{"compound": "EtI adsorbed on W(110), with half a layer of O in threefold hollows (2×1)", "system": "coverage 0.88 per nm², intact", "method": "vdW-DF2", "remark": "not checked against measurements", "adsorption energy (negative if bound) [eV]": -0.57}
{"compound": "amorphous In-Ga-Zn oxide (In:Ga:Zn = 5:1:3)", "system": "O atom (neighbours Ga at 1.82 Å (which has 4 O), Ga at 1.87 Å (3 O), Zn at 2.04 Å (5 O); 3.13 Å from the defect) at an O vacancy (charge 0; the missing O was bonded to 1 Ga and 2 Zn; nearest metals Ga at 1.6 Å, Zn at 1.7 Å, Zn at 1.8 Å, In at 3.0 Å and Ga at 3.4 Å)", "method": "r²SCAN with half a core hole", "remark": "such values missed their lab check; a learned potential made the glass", "shift of the onset of the O K-edge absorption (relative to the same atom without the defect) [eV]": -1.55, "shift of the centroid of the O K-edge absorption (relative to the same atom without the defect) [eV]": 0.07}
{"compound": "substitutional O at the Pt site 1.0 Å below the Si-terminated PtSi(011) surface", "system": "shortest axis b, longest axis c, oxygen relaxes out of the lattice site", "method": "BEEF-vdW on rescaled rev-vdW-DF2 geometries", "remark": "the same calculation in rev-vdW-DF2 missed its lab check on pure metals", "substitution energy (O taken from gaseous H2O minus H2, Pt returned to solid Pt) [eV]": 0.44, "segregation energy (from the like site 4.0 Å deep, negative if this site is favored) [eV]": -0.87}
{"compound": "Ga dangling bond (backed by three N) with Si in place of the Ga near the interface of SiO2 on the polar faces of GaN", "system": "interface 1 (SiO2 on Ga-polar GaN(0001)), 0.6 Å into the GaN", "method": "HSE06", "remark": "one site in one model; this method missed its lab check", "isotropic Si-29 hyperfine coupling of the atom with the most spin (charge state +1) [MHz]": -796.8}
{"compound": "amorphous In-Ga-Zn-O (In:Ga:Zn = 1:3:2)", "system": "O atom (bonded to 1 In, 1 Ga and 1 Zn; 2.92 Å from the defect) at an O vacancy (charge +2; the missing O was bonded to 2 In, 1 Ga and 1 Zn; nearest metals In at 2.1 Å, Ga at 2.2 Å, Zn at 2.5 Å, Zn at 3.6 Å and In at 3.6 Å)", "method": "LAK on r²SCAN geometries", "remark": "such values missed their lab check; a learned potential made the glass", "quadrupole coupling C_Q of ¹⁷O [MHz]": 3.50}
{"compound": "gas-phase reaction cyclo[CH(CH3)CH2CH2CH2CH2] → cyclo[C(CH3)CH2CH2CH2CH2] + H", "method": "a collision-limit estimate on ωB97M-V//PBE0-D3(BJ) with Lindemann falloff", "remark": "not checked against measurements", "log10 of an upper bound on the rate constant in s⁻¹ (300 °C, in 100 Pa of N2)": -18.2}
{"compound": "the aqueous cleavage of the Si-N bond of SiF-NH at a corner of the cage Si4(NH)6, whose other corners bear H (a cluster model of silicon nitride) by water (helped by H3PO4)", "system": "3 further explicit waters, etchant at 1 mol/L, associative path", "method": "ωB97M-V/SMD//B3LYP-D4", "remark": "this method missed its lab check", "electronic energy of the reactant complex relative to the separated reactants [kJ/mol]": -46.0, "electronic energy of the first transition state relative to the separated reactants (Si-O forms) [kJ/mol]": -36.1, "electronic energy of the first intermediate relative to the separated reactants (adduct) [kJ/mol]": -71.8, "electronic energy of the second transition state relative to the separated reactants (H transfer) [kJ/mol]": -69.1, "electronic energy of the second intermediate relative to the separated reactants (adduct) [kJ/mol]": -91.4, "electronic energy of the third transition state relative to the separated reactants (H transfer) [kJ/mol]": -91.9}
{"compound": "m-phase Hf0.5Zr0.5O2 (P21/c) containing gallium at 3.12% and tantalum at 3.12% of all cations", "system": "σ = 0, single SQS configuration, Hf15Zr15GaTaO64", "method": "HSE06", "remark": "not checked against measurements", "mean optical permittivity": 4.40}